SrCaPb2Te4 [P2/m], Bi substituting for Pb (site 1 of 2), 1 in 8 | r²SCAN | total spin moment per cell 1 μ_B | largest local spin magnetic moment μ$_{spin}$ 0.483 μ_B
ZnGdPO(11$\bar{2}$0) surface [No. 166], 9.7 Å film | PBEsol | electron affinity χ 3.22 eV